Relaxed structures from a DFT study of these cases, among others:
- the reaction O(surface) + 2 HF(g) → 2 F(surface) + H2O(g) on fluorinated rutile SnO2(110), with 4.7 terminal F and 4.7 bridging F per nm², after replacing 0.8 O per nm² by 2 F each
- the reaction O(surface) + F2(g) → 2 F(surface) + 1/2 O2(g) on fluorinated rutile SnO2(110), with 4.7 terminal F and 4.7 bridging F per nm², after replacing 0.8 O per nm² by 2 F each
- the removal of one surface atom as SnF4(g) on fluorinated rutile SnO2(110), with 4.7 terminal F and 4.7 bridging F per nm², after replacing 0.8 O per nm² by 2 F each
- the reaction O(surface) + 2 HF(g) → 2 F(surface) + H2O(g) on fluorinated rutile SnO2(110), with 4.7 terminal F and 4.7 bridging F per nm², after replacing 1.6 O per nm² by 2 F each
- the reaction O(surface) + F2(g) → 2 F(surface) + 1/2 O2(g) on fluorinated rutile SnO2(110), with 4.7 terminal F and 4.7 bridging F per nm², after replacing 1.6 O per nm² by 2 F each
- the removal of one surface atom as SnF4(g) on fluorinated rutile SnO2(110), with 4.7 terminal F and 4.7 bridging F per nm², after replacing 1.6 O per nm² by 2 F each
- the reaction O(surface) + 2 HF(g) → 2 F(surface) + H2O(g) on fluorinated rutile SnO2(110), with 4.7 terminal F and 4.7 bridging F per nm², after replacing 2.3 O per nm² by 2 F each
- the reaction O(surface) + F2(g) → 2 F(surface) + 1/2 O2(g) on fluorinated rutile SnO2(110), with 4.7 terminal F and 4.7 bridging F per nm², after replacing 2.3 O per nm² by 2 F each

They can include metastable forms and reference structures, such as a clean host or a free molecule. Learned potentials proposed many of the starting structures, and made any amorphous part.

The surface at one coverage (F26O83Sn48), relaxed in r2SCAN+rVV10 with the first 78 atoms held:
157
Lattice="11.7086 0 0 4.0184 10.9974 0 0 0 34" pbc="T T F"
F 2.622 1.834 2.001
F 5.241 3.667 2.001
F 7.865 5.499 2.001
F 10.487 7.33 2.001
F 13.108 9.16 2
F 4.019 10.996 2
F 7.162 0.92 2.77
F 9.783 2.751 2.77
F 12.404 4.586 2.769
F 3.317 6.419 2.77
F 5.939 8.251 2.77
F 8.559 10.085 2.769
Sn 11.705 0.003 3.896
Sn 2.618 1.837 3.897
Sn 5.239 3.67 3.898
Sn 7.86 5.502 3.898
Sn 10.481 7.336 3.897
Sn 13.102 9.168 3.897
O 9.626 0.187 4.003
O 4.697 1.655 4.011
O 12.247 2.02 4.004
O 7.318 3.487 4.01
O 3.159 3.853 4.006
O 9.939 5.321 4.011
O 5.781 5.686 4.006
O 12.56 7.154 4.012
O 8.402 7.519 4.005
O 3.473 8.987 4.01
O 11.023 9.352 4.005
O 6.094 10.82 4.011
Sn 5.851 0.004 4.1
Sn 8.472 1.837 4.1
Sn 11.093 3.67 4.098
Sn 13.714 5.503 4.1
Sn 4.627 7.336 4.1
Sn 7.248 9.169 4.099
O 7.161 0.921 5.353
O 9.782 2.755 5.352
O 12.402 4.587 5.352
O 3.316 6.42 5.352
O 5.937 8.254 5.352
O 8.558 10.087 5.352
O 11.704 0.006 5.982
O 2.617 1.838 5.983
O 5.239 3.671 5.984
O 7.86 5.503 5.984
O 10.481 7.336 5.983
O 13.102 9.17 5.983
Sn 1.308 0.92 7.277
Sn 3.929 2.753 7.277
Sn 6.55 4.586 7.278
Sn 9.171 6.419 7.278
Sn 11.792 8.252 7.277
Sn 14.413 10.085 7.277
O 9.217 0.772 7.363
Sn 7.162 0.921 7.416
O 5.106 1.071 7.364
O 11.839 2.604 7.364
Sn 9.783 2.753 7.415
O 7.727 2.903 7.363
O 2.751 4.437 7.364
Sn 12.404 4.586 7.414
O 10.348 4.736 7.364
O 5.373 6.27 7.362
Sn 3.317 6.42 7.415
O 12.969 6.569 7.362
O 7.994 8.103 7.363
Sn 5.938 8.252 7.415
O 3.882 8.402 7.363
O 10.614 9.936 7.362
Sn 8.559 10.085 7.415
O 6.503 10.235 7.362
O 11.706 0.004 8.594
O 2.618 1.837 8.595
O 5.239 3.671 8.595
O 7.86 5.504 8.595
O 10.482 7.336 8.595
O 13.102 9.169 8.594
O 12.39 4.595 9.442
O 3.326 6.432 9.44
O 7.186 0.899 9.458
O 9.767 2.754 9.453
O 5.962 8.225 9.451
O 8.585 10.056 9.457
Sn 0.012 0.006 10.633
O 4.707 1.69 10.64
O 12.255 1.99 10.645
Sn 5.235 3.657 10.604
Sn 10.48 7.328 10.635
Sn 13.112 9.165 10.636
O 6.076 10.827 10.613
O 9.656 0.151 10.715
Sn 2.63 1.833 10.682
O 7.285 3.504 10.671
Sn 11.091 3.658 10.748
O 3.204 3.841 10.655
O 9.906 5.344 10.709
Sn 2.014 5.499 10.717
Sn 7.846 5.483 10.677
O 5.79 5.641 10.702
O 12.539 7.183 10.675
Sn 4.639 7.342 10.749
O 8.42 7.469 10.741
O 3.458 9.018 10.67
O 11.054 9.311 10.721
Sn 5.858 0.006 10.767
Sn 8.476 1.833 10.778
Sn 7.251 9.171 10.767
O 12.401 4.622 12.026
O 3.281 6.465 12.024
O 7.166 0.918 12.08
O 9.784 2.772 12.073
O 5.923 8.27 12.069
O 8.568 10.086 12.067
O 2.665 1.817 12.643
F 5.333 3.676 12.65
O 10.511 7.288 12.708
O 13.159 9.131 12.713
O 4.082 10.981 12.693
O 7.813 5.407 12.773
Sn 1.454 0.986 13.887
Sn 9.16 6.37 13.937
Sn 14.476 10.106 13.946
O 9.287 0.733 14.045
F 5.16 1.022 13.991
O 11.882 2.59 14.022
O 2.801 4.45 14.005
O 5.377 6.242 13.981
O 8.033 8.036 14.034
Sn 11.806 8.249 13.951
O 10.66 9.892 14.015
O 7.727 2.899 14.056
Sn 12.443 4.561 14.062
O 10.396 4.772 14.144
Sn 3.329 6.442 14.056
Sn 5.963 8.238 14.15
Sn 8.581 10.028 14.128
O 6.527 10.242 14.09
Sn 7.226 0.898 14.152
Sn 9.81 2.748 14.153
Sn 6.466 4.505 14.162
O 12.959 6.596 14.184
O 3.86 8.412 14.159
F 0.082 0.049 15.226
F 7.899 5.503 15.332
F 10.471 7.342 15.269
F 13.123 9.192 15.273
F 2.574 1.905 15.394
O 5.288 3.665 15.46
Sn 3.384 3.779 15.868
F 7.148 0.847 16.04
F 12.96 4.264 16.012
F 3.455 5.919 16.036
F 5.96 8.132 16.049
F 8.637 10.148 16.017
F 9.84 2.751 16.054
F 3.302 3.411 17.703

The surface at one coverage (F28O82Sn48), relaxed in r2SCAN+rVV10 with the first 78 atoms held:
158
Lattice="11.7086 0 0 4.0184 10.9974 0 0 0 34" pbc="T T F"
F 2.622 1.834 2.001
F 5.241 3.667 2.001
F 7.865 5.499 2.001
F 10.487 7.33 2.001
F 13.108 9.16 2
F 4.019 10.996 2
F 7.162 0.92 2.77
F 9.783 2.751 2.77
F 12.404 4.586 2.769
F 3.317 6.419 2.77
F 5.939 8.251 2.77
F 8.559 10.085 2.769
Sn 11.705 0.003 3.896
Sn 2.618 1.837 3.897
Sn 5.239 3.67 3.898
Sn 7.86 5.502 3.898
Sn 10.481 7.336 3.897
Sn 13.102 9.168 3.897
O 9.626 0.187 4.003
O 4.697 1.655 4.011
O 12.247 2.02 4.004
O 7.318 3.487 4.01
O 3.159 3.853 4.006
O 9.939 5.321 4.011
O 5.781 5.686 4.006
O 12.56 7.154 4.012
O 8.402 7.519 4.005
O 3.473 8.987 4.01
O 11.023 9.352 4.005
O 6.094 10.82 4.011
Sn 5.851 0.004 4.1
Sn 8.472 1.837 4.1
Sn 11.093 3.67 4.098
Sn 13.714 5.503 4.1
Sn 4.627 7.336 4.1
Sn 7.248 9.169 4.099
O 7.161 0.921 5.353
O 9.782 2.755 5.352
O 12.402 4.587 5.352
O 3.316 6.42 5.352
O 5.937 8.254 5.352
O 8.558 10.087 5.352
O 11.704 0.006 5.982
O 2.617 1.838 5.983
O 5.239 3.671 5.984
O 7.86 5.503 5.984
O 10.481 7.336 5.983
O 13.102 9.17 5.983
Sn 1.308 0.92 7.277
Sn 3.929 2.753 7.277
Sn 6.55 4.586 7.278
Sn 9.171 6.419 7.278
Sn 11.792 8.252 7.277
Sn 14.413 10.085 7.277
O 9.217 0.772 7.363
Sn 7.162 0.921 7.416
O 5.106 1.071 7.364
O 11.839 2.604 7.364
Sn 9.783 2.753 7.415
O 7.727 2.903 7.363
O 2.751 4.437 7.364
Sn 12.404 4.586 7.414
O 10.348 4.736 7.364
O 5.373 6.27 7.362
Sn 3.317 6.42 7.415
O 12.969 6.569 7.362
O 7.994 8.103 7.363
Sn 5.938 8.252 7.415
O 3.882 8.402 7.363
O 10.614 9.936 7.362
Sn 8.559 10.085 7.415
O 6.503 10.235 7.362
O 11.706 0.004 8.594
O 2.618 1.837 8.595
O 5.239 3.671 8.595
O 7.86 5.504 8.595
O 10.482 7.336 8.595
O 13.102 9.169 8.594
O 12.384 4.595 9.445
O 3.318 6.435 9.437
O 5.952 8.236 9.446
O 7.179 0.897 9.457
O 9.773 2.755 9.456
O 8.581 10.065 9.452
Sn 0.014 0.008 10.636
O 12.251 1.993 10.645
Sn 5.239 3.666 10.605
Sn 10.476 7.332 10.63
Sn 13.111 9.166 10.634
O 6.077 10.833 10.624
O 9.657 0.153 10.716
O 4.708 1.697 10.667
Sn 2.628 1.839 10.689
O 7.288 3.502 10.65
O 3.207 3.845 10.659
O 9.907 5.344 10.723
Sn 2.009 5.5 10.712
Sn 7.842 5.479 10.69
O 5.79 5.652 10.665
O 12.535 7.184 10.676
Sn 4.635 7.341 10.743
O 8.416 7.463 10.73
O 3.457 9.021 10.674
O 11.055 9.315 10.717
Sn 5.853 0.006 10.771
Sn 8.476 1.834 10.766
Sn 11.088 3.659 10.761
Sn 7.247 9.166 10.753
O 12.415 4.61 12.035
O 3.264 6.478 12.015
O 8.576 10.037 12.048
O 7.181 0.918 12.074
O 9.764 2.776 12.086
O 5.916 8.271 12.06
F 5.408 3.791 12.634
O 0.052 0.004 12.7
O 2.638 1.846 12.652
O 10.514 7.296 12.699
O 13.158 9.137 12.715
O 7.804 5.397 12.789
F 5.148 0.913 13.809
Sn 1.457 0.989 13.908
O 5.348 6.234 13.923
Sn 9.17 6.361 13.911
Sn 14.464 10.127 13.946
O 11.865 2.585 14.041
O 2.83 4.467 14.018
Sn 3.31 6.474 14.041
O 8.019 8.014 14.024
Sn 11.809 8.243 13.951
O 10.669 9.876 14.033
O 9.255 0.751 14.078
Sn 7.194 0.895 14.134
O 7.669 2.921 14.127
Sn 12.455 4.541 14.071
O 10.413 4.769 14.136
Sn 5.952 8.233 14.133
O 3.853 8.429 14.149
Sn 8.578 9.981 14.113
O 6.522 10.236 14.08
Sn 9.786 2.767 14.163
O 12.948 6.584 14.176
Sn 6.444 4.529 14.278
F 4.922 2.991 14.838
F 0.071 0.046 15.235
F 7.983 5.514 15.339
F 10.469 7.336 15.258
F 13.131 9.19 15.273
F 2.509 1.943 15.433
Sn 3.416 3.822 15.863
F 6.973 0.913 16.013
F 12.998 4.25 16.031
F 3.353 5.951 16.034
F 5.943 8.107 16.03
F 8.62 10.155 15.998
F 9.807 2.775 16.065
F 5.6 4.768 16.087
F 3.563 3.387 17.667

The surface at one coverage (F30O81Sn48), relaxed in r2SCAN+rVV10 with the first 78 atoms held:
159
Lattice="11.7086 0 0 4.0184 10.9974 0 0 0 34" pbc="T T F"
F 2.622 1.834 2.001
F 5.241 3.667 2.001
F 7.865 5.499 2.001
F 10.487 7.33 2.001
F 13.108 9.16 2
F 4.019 10.996 2
F 7.162 0.92 2.77
F 9.783 2.751 2.77
F 12.404 4.586 2.769
F 3.317 6.419 2.77
F 5.939 8.251 2.77
F 8.559 10.085 2.769
Sn 11.705 0.003 3.896
Sn 2.618 1.837 3.897
Sn 5.239 3.67 3.898
Sn 7.86 5.502 3.898
Sn 10.481 7.336 3.897
Sn 13.102 9.168 3.897
O 9.626 0.187 4.003
O 4.697 1.655 4.011
O 12.247 2.02 4.004
O 7.318 3.487 4.01
O 3.159 3.853 4.006
O 9.939 5.321 4.011
O 5.781 5.686 4.006
O 12.56 7.154 4.012
O 8.402 7.519 4.005
O 3.473 8.987 4.01
O 11.023 9.352 4.005
O 6.094 10.82 4.011
Sn 5.851 0.004 4.1
Sn 8.472 1.837 4.1
Sn 11.093 3.67 4.098
Sn 13.714 5.503 4.1
Sn 4.627 7.336 4.1
Sn 7.248 9.169 4.099
O 7.161 0.921 5.353
O 9.782 2.755 5.352
O 12.402 4.587 5.352
O 3.316 6.42 5.352
O 5.937 8.254 5.352
O 8.558 10.087 5.352
O 11.704 0.006 5.982
O 2.617 1.838 5.983
O 5.239 3.671 5.984
O 7.86 5.503 5.984
O 10.481 7.336 5.983
O 13.102 9.17 5.983
Sn 1.308 0.92 7.277
Sn 3.929 2.753 7.277
Sn 6.55 4.586 7.278
Sn 9.171 6.419 7.278
Sn 11.792 8.252 7.277
Sn 14.413 10.085 7.277
O 9.217 0.772 7.363
Sn 7.162 0.921 7.416
O 5.106 1.071 7.364
O 11.839 2.604 7.364
Sn 9.783 2.753 7.415
O 7.727 2.903 7.363
O 2.751 4.437 7.364
Sn 12.404 4.586 7.414
O 10.348 4.736 7.364
O 5.373 6.27 7.362
Sn 3.317 6.42 7.415
O 12.969 6.569 7.362
O 7.994 8.103 7.363
Sn 5.938 8.252 7.415
O 3.882 8.402 7.363
O 10.614 9.936 7.362
Sn 8.559 10.085 7.415
O 6.503 10.235 7.362
O 11.706 0.004 8.594
O 2.618 1.837 8.595
O 5.239 3.671 8.595
O 7.86 5.504 8.595
O 10.482 7.336 8.595
O 13.102 9.169 8.594
O 5.929 8.238 9.439
O 8.569 10.081 9.438
O 7.18 0.932 9.452
O 9.758 2.778 9.456
O 12.389 4.619 9.458
O 3.297 6.439 9.456
Sn 11.711 0.02 10.631
O 12.252 2.001 10.621
Sn 5.226 3.668 10.611
Sn 10.473 7.341 10.632
Sn 13.104 9.175 10.63
O 6.072 10.84 10.641
Sn 5.863 0.019 10.727
O 9.645 0.16 10.685
O 4.697 1.7 10.681
Sn 2.616 1.851 10.712
O 7.277 3.516 10.714
O 3.198 3.847 10.656
O 9.901 5.358 10.734
Sn 7.84 5.499 10.663
O 5.786 5.645 10.667
O 12.533 7.191 10.719
O 8.413 7.482 10.69
O 3.449 9.024 10.703
Sn 7.235 9.174 10.725
O 11.049 9.323 10.671
Sn 8.476 1.846 10.785
Sn 11.094 3.672 10.762
Sn 13.717 5.505 10.777
Sn 4.618 7.334 10.754
O 5.958 8.214 12.028
O 8.605 10.047 12
O 7.153 0.906 12.073
O 9.796 2.753 12.071
O 12.411 4.588 12.069
O 3.332 6.417 12.084
O 11.719 0.054 12.679
O 2.612 1.893 12.69
F 5.276 3.789 12.679
O 10.437 7.384 12.704
O 13.085 9.208 12.699
O 7.773 5.512 12.755
O 6.533 10.242 13.81
Sn 1.404 1.003 13.908
F 5.098 1.029 13.948
Sn 9.147 6.413 13.944
Sn 11.784 8.271 13.95
Sn 14.427 10.141 13.919
O 7.693 2.938 13.983
F 2.746 4.517 14.002
O 10.314 4.788 14.026
O 12.939 6.628 14.008
O 3.873 8.484 14.039
Sn 8.554 10.052 14.016
O 9.229 0.764 14.065
Sn 7.184 0.948 14.141
O 11.865 2.617 14.095
Sn 6.503 4.584 14.122
Sn 12.372 4.614 14.133
O 5.395 6.328 14.135
O 8 8.074 14.146
Sn 5.925 8.308 14.086
O 10.599 9.914 14.101
Sn 9.786 2.771 14.155
Sn 3.308 6.498 14.155
F 11.694 0.022 15.2
F 7.911 5.537 15.338
F 10.477 7.34 15.27
F 13.105 9.194 15.253
F 5.379 3.821 15.433
F 2.295 1.04 15.713
F 6.974 0.934 16.017
F 9.692 2.824 16.047
F 12.505 4.662 16.016
F 3.267 6.485 16.044
F 5.976 8.89 16.012
F 8.349 10.282 15.988
Sn 6.705 10.555 17.307
F 4.882 10.717 17.757
F 3.588 1.022 18.075
F 7.397 9.092 18.281

The surface at one coverage (F32O80Sn48), relaxed in r2SCAN+rVV10 with the first 78 atoms held:
160
Lattice="11.7086 0 0 4.0184 10.9974 0 0 0 34" pbc="T T F"
F 2.622 1.834 2.001
F 5.241 3.667 2.001
F 7.865 5.499 2.001
F 10.487 7.33 2.001
F 13.108 9.16 2
F 4.019 10.996 2
F 7.162 0.92 2.77
F 9.783 2.751 2.77
F 12.404 4.586 2.769
F 3.317 6.419 2.77
F 5.939 8.251 2.77
F 8.559 10.085 2.769
Sn 11.705 0.003 3.896
Sn 2.618 1.837 3.897
Sn 5.239 3.67 3.898
Sn 7.86 5.502 3.898
Sn 10.481 7.336 3.897
Sn 13.102 9.168 3.897
O 9.626 0.187 4.003
O 4.697 1.655 4.011
O 12.247 2.02 4.004
O 7.318 3.487 4.01
O 3.159 3.853 4.006
O 9.939 5.321 4.011
O 5.781 5.686 4.006
O 12.56 7.154 4.012
O 8.402 7.519 4.005
O 3.473 8.987 4.01
O 11.023 9.352 4.005
O 6.094 10.82 4.011
Sn 5.851 0.004 4.1
Sn 8.472 1.837 4.1
Sn 11.093 3.67 4.098
Sn 13.714 5.503 4.1
Sn 4.627 7.336 4.1
Sn 7.248 9.169 4.099
O 7.161 0.921 5.353
O 9.782 2.755 5.352
O 12.402 4.587 5.352
O 3.316 6.42 5.352
O 5.937 8.254 5.352
O 8.558 10.087 5.352
O 11.704 0.006 5.982
O 2.617 1.838 5.983
O 5.239 3.671 5.984
O 7.86 5.503 5.984
O 10.481 7.336 5.983
O 13.102 9.17 5.983
Sn 1.308 0.92 7.277
Sn 3.929 2.753 7.277
Sn 6.55 4.586 7.278
Sn 9.171 6.419 7.278
Sn 11.792 8.252 7.277
Sn 14.413 10.085 7.277
O 9.217 0.772 7.363
Sn 7.162 0.921 7.416
O 5.106 1.071 7.364
O 11.839 2.604 7.364
Sn 9.783 2.753 7.415
O 7.727 2.903 7.363
O 2.751 4.437 7.364
Sn 12.404 4.586 7.414
O 10.348 4.736 7.364
O 5.373 6.27 7.362
Sn 3.317 6.42 7.415
O 12.969 6.569 7.362
O 7.994 8.103 7.363
Sn 5.938 8.252 7.415
O 3.882 8.402 7.363
O 10.614 9.936 7.362
Sn 8.559 10.085 7.415
O 6.503 10.235 7.362
O 11.706 0.004 8.594
O 2.618 1.837 8.595
O 5.239 3.671 8.595
O 7.86 5.504 8.595
O 10.482 7.336 8.595
O 13.102 9.169 8.594
O 9.769 2.746 9.448
O 12.399 4.586 9.438
O 3.319 6.424 9.438
O 5.95 8.262 9.448
O 7.16 0.925 9.457
O 8.556 10.088 9.457
Sn 2.623 1.844 10.611
Sn 5.231 3.668 10.612
Sn 0.015 0.015 10.651
O 9.659 0.154 10.731
O 4.667 1.697 10.715
O 12.284 2 10.654
O 7.274 3.505 10.677
Sn 11.085 3.667 10.737
O 3.185 3.817 10.69
O 9.908 5.357 10.714
Sn 7.844 5.49 10.652
Sn 13.711 5.508 10.732
O 5.787 5.644 10.655
O 12.542 7.18 10.653
Sn 4.634 7.343 10.738
Sn 10.489 7.343 10.671
O 8.422 7.476 10.732
O 3.45 9.029 10.714
Sn 13.093 9.165 10.671
O 11.044 9.322 10.659
O 6.094 10.867 10.677
Sn 5.852 0.003 10.769
Sn 8.467 1.832 10.786
Sn 7.255 9.172 10.786
O 9.781 2.786 12.042
O 12.425 4.558 12.014
O 3.337 6.39 12.014
O 5.908 8.265 12.042
O 7.148 0.91 12.069
O 8.573 10.094 12.069
O 0.085 0.083 12.717
F 2.552 1.836 12.664
F 5.263 3.732 12.664
O 7.757 5.447 12.718
O 10.528 7.359 12.745
O 13.065 9.133 12.745
O 9.262 0.808 13.947
F 5.141 1.019 13.95
Sn 9.105 6.427 13.854
O 12.97 6.568 13.859
O 7.944 8.074 13.948
Sn 14.429 10.15 13.853
O 11.868 2.638 14.028
O 7.679 2.921 13.991
F 2.727 4.473 13.983
O 10.319 4.801 14.025
O 5.331 6.254 14.028
O 3.831 8.451 14.024
O 6.502 10.286 13.991
Sn 7.213 0.895 14.15
Sn 1.368 0.978 14.124
Sn 9.759 2.795 14.124
Sn 6.476 4.55 14.125
Sn 12.356 4.609 14.052
Sn 3.312 6.472 14.052
Sn 5.907 8.289 14.124
O 10.651 9.884 14.093
Sn 8.566 10.029 14.15
Sn 11.813 8.222 14.225
F 11.663 0.002 15.273
F 7.877 5.542 15.274
F 10.167 7.386 15.263
F 13.164 9.481 15.263
F 2.454 1.794 15.434
F 5.337 3.808 15.434
F 7.124 0.947 16.032
F 9.803 2.806 16.019
F 12.537 4.788 16.008
F 3.082 6.363 16.008
F 5.882 8.251 16.019
F 8.546 10.13 16.032
F 12.335 7.476 16.146
Sn 13.212 6.221 17.535
F 2.526 4.759 18.145
F 11.503 5.987 18.299
F 14.018 7.746 18.3

The surface at one coverage (F36O78Sn48), relaxed in r2SCAN+rVV10 with the first 78 atoms held:
162
Lattice="11.7086 0 0 4.0184 10.9974 0 0 0 34" pbc="T T F"
F 2.622 1.834 2.001
F 5.241 3.667 2.001
F 7.865 5.499 2.001
F 10.487 7.33 2.001
F 13.108 9.16 2
F 4.019 10.996 2
F 7.162 0.92 2.77
F 9.783 2.751 2.77
F 12.404 4.586 2.769
F 3.317 6.419 2.77
F 5.939 8.251 2.77
F 8.559 10.085 2.769
Sn 11.705 0.003 3.896
Sn 2.618 1.837 3.897
Sn 5.239 3.67 3.898
Sn 7.86 5.502 3.898
Sn 10.481 7.336 3.897
Sn 13.102 9.168 3.897
O 9.626 0.187 4.003
O 4.697 1.655 4.011
O 12.247 2.02 4.004
O 7.318 3.487 4.01
O 3.159 3.853 4.006
O 9.939 5.321 4.011
O 5.781 5.686 4.006
O 12.56 7.154 4.012
O 8.402 7.519 4.005
O 3.473 8.987 4.01
O 11.023 9.352 4.005
O 6.094 10.82 4.011
Sn 5.851 0.004 4.1
Sn 8.472 1.837 4.1
Sn 11.093 3.67 4.098
Sn 13.714 5.503 4.1
Sn 4.627 7.336 4.1
Sn 7.248 9.169 4.099
O 7.161 0.921 5.353
O 9.782 2.755 5.352
O 12.402 4.587 5.352
O 3.316 6.42 5.352
O 5.937 8.254 5.352
O 8.558 10.087 5.352
O 11.704 0.006 5.982
O 2.617 1.838 5.983
O 5.239 3.671 5.984
O 7.86 5.503 5.984
O 10.481 7.336 5.983
O 13.102 9.17 5.983
Sn 1.308 0.92 7.277
Sn 3.929 2.753 7.277
Sn 6.55 4.586 7.278
Sn 9.171 6.419 7.278
Sn 11.792 8.252 7.277
Sn 14.413 10.085 7.277
O 9.217 0.772 7.363
Sn 7.162 0.921 7.416
O 5.106 1.071 7.364
O 11.839 2.604 7.364
Sn 9.783 2.753 7.415
O 7.727 2.903 7.363
O 2.751 4.437 7.364
Sn 12.404 4.586 7.414
O 10.348 4.736 7.364
O 5.373 6.27 7.362
Sn 3.317 6.42 7.415
O 12.969 6.569 7.362
O 7.994 8.103 7.363
Sn 5.938 8.252 7.415
O 3.882 8.402 7.363
O 10.614 9.936 7.362
Sn 8.559 10.085 7.415
O 6.503 10.235 7.362
O 11.706 0.004 8.594
O 2.618 1.837 8.595
O 5.239 3.671 8.595
O 7.86 5.504 8.595
O 10.482 7.336 8.595
O 13.102 9.169 8.594
O 9.791 2.739 9.445
O 3.332 6.41 9.45
O 5.934 8.264 9.449
O 7.144 0.929 9.454
O 12.414 4.576 9.456
O 8.556 10.099 9.463
Sn 2.619 1.839 10.637
Sn 7.873 5.52 10.596
Sn 13.097 9.156 10.608
O 9.625 0.14 10.677
O 4.674 1.682 10.695
Sn 8.467 1.84 10.747
O 12.265 1.984 10.718
O 7.309 3.543 10.696
Sn 5.248 3.663 10.654
O 3.189 3.827 10.69
O 9.905 5.339 10.652
O 5.818 5.649 10.7
O 12.559 7.19 10.658
Sn 10.483 7.338 10.691
O 8.413 7.483 10.655
O 3.445 9.006 10.683
O 11.066 9.333 10.677
O 6.054 10.852 10.708
Sn 15.702 10.995 10.653
Sn 11.087 3.677 10.758
Sn 13.72 5.511 10.76
Sn 4.637 7.331 10.753
Sn 7.255 9.175 10.77
Sn 9.87 10.987 10.799
O 7.139 0.984 12.05
O 9.776 2.762 12.042
O 5.983 8.193 12.043
O 12.398 4.61 12.059
O 3.321 6.431 12.063
O 8.559 10.048 12.101
F 10.479 7.307 12.614
O 2.635 1.865 12.698
O 5.252 3.671 12.734
F 7.83 5.503 12.665
F 13.2 9.173 12.669
O 15.622 10.974 12.725
F 10.605 10.036 13.732
O 6.418 10.253 13.793
Sn 1.275 0.92 13.878
F 10.359 4.702 13.906
F 13.024 6.548 13.94
O 9.213 0.741 13.966
O 11.846 2.581 13.992
Sn 3.929 2.758 14.019
O 7.726 2.982 13.991
O 2.781 4.414 14.04
Sn 6.574 4.609 13.989
O 5.437 6.266 13.976
Sn 7.161 0.967 14.113
O 5.07 1.097 14.061
Sn 9.784 2.712 14.105
Sn 12.421 4.566 14.1
Sn 3.373 6.406 14.127
Sn 5.932 8.284 14.094
O 3.897 8.423 14.071
Sn 14.364 10.059 14.106
Sn 8.509 10.128 14.219
O 7.953 8.196 14.495
F 2.493 1.914 15.235
F 0.061 0.034 15.293
F 5.235 3.748 15.289
F 7.721 5.509 15.325
F 13.277 9.289 15.439
F 9.637 9.996 15.928
F 7.3 0.985 15.996
F 9.807 2.876 15.985
F 12.282 4.743 15.962
F 3.315 6.394 16.013
F 7.354 10.582 15.993
F 9.953 7.039 16.105
F 6.074 7.883 16.108
Sn 8.112 7.308 16.428
F 4.743 1.669 16.794
Sn 8.634 10.919 17.593
F 8.239 8.838 17.703
F 7.554 6.199 17.838
F 10.19 10.713 18.626
F 3.163 0.184 18.769
